Calculated properties

amorphous Ta45Si30N25 (melt-quenched) was studied in PBEsol (remark: a learned potential made the glass), where its electronic DOS N(εF) per atom equals 0.40 states/(eV atom).
Within LDA on PBEsol geometries, a random distribution of interstitial oxygen in IrAl (Pm-3m) (11.8 for every 100 atomic sites of the perfect crystal) (remark: a cell changed shape, which a film might not allow; not fully relaxed) is found to have a g(EF), electronic density of states per atom at the Fermi level of 0.23 states/(eV atom).
A freestanding nanowire (growth direction [111], diameter 2.11 nm) of Mo (Im-3m) (61 atoms per unit cell) was studied in RPBE on rescaled r²SCAN geometries, where its g(EF), electronic density of states per atom at the Fermi level equals 0.779 states/(eV atom).
A free-standing 1.13 nm thick (110) film of CoSi2 (Fm-3m) (6 atomic layers) was studied in r2SCAN, where its g(EF), electronic density of states per atom at the Fermi level equals 0.373 states/(eV atom).
Vacancies created by randomly removing Si atoms in TiSi2 (Cmcm) (12.1 defects per 100 lattice sites, i.e. 18% of the Si sublattice) was studied in PBEsol, where its g(EF), electronic density of states per atom at the Fermi level equals 0.57 states/(eV atom).
Within LDA on PBEsol geometries, randomly placed Ir atoms on Al sites in Al3Ir (P63/mmc) (6.2 per 100 lattice sites, or 8% of the Al sites) (remark: the perfect host distorts too; many defects may have changed form on relaxing) is found to have a g(EF), electronic density of states per atom at the Fermi level of 0.25 states/(eV atom).
Within LDA on PBEsol geometries, vacancies created by randomly removing Zr atoms in ZrN (Fm-3m) (12.0 defects per 100 lattice sites, i.e. 24% of the Zr sublattice) is found to have a g(EF), electronic density of states per atom at the Fermi level of 0.085 states/(eV atom).
An unsupported (001) film with a thickness of 0.84 nm, made of NiSi (Pnma) (slab of 12 atomic layers cleaved to leave Si 0.59 Å above the underlying Ni plane on each face, upper face carrying an ordered array of 5.9 H adatoms per nm²) was studied in RPBE on rescaled r²SCAN geometries, where its Fermi-level DOS normalized per conductor atom equals 0.470 states/(eV atom).